Calculated properties

With rev-vdW-DF2, we obtain for an ordered monolayer of the phosphonic acid C8H19O3P (R-PO(OH)2 → RPO3* + H2, R = octyl) on clean iridium (111) surface (3.93 molecules/nm², 1 per cell) a tail gauche bond count of 0 per cell, a mean number of adsorbate–substrate bonds of 3 per molecule and an average distance from the adsorbate's O to the surface Ir atoms it is bonded to of 2.07 angstrom. Calculations on an ordered monolayer of the phosphonic acid C10H6F17O3P (R-PO(OH)2 → RPO3* + H2, R = 1H,1H,2H,2H-perfluorodecyl) on clean gold (111) surface (3.43 molecules/nm², 1 per cell) with rev-vdW-DF2 (remark: without the herringbone reconstruction) yield a tail gauche bond count of 0 per cell, a mean number of adsorbate–substrate bonds of 3 per molecule and an average distance from the adsorbate's O to the surface Au atoms it is bonded to of 2.17 angstrom. Calculations on an ordered monolayer of the amine C12H27N (R-NH2 → RNH2*, R = dodecyl) on clean nickel (111) surface (3.85 molecules/nm², 1 per cell) with rev-vdW-DF2 yield a tail gauche bond count of 0 per cell, a mean number of adsorbate–substrate bonds of 1 per molecule and a molecule–substrate bond length d(N–Ni) of 2.05 angstrom.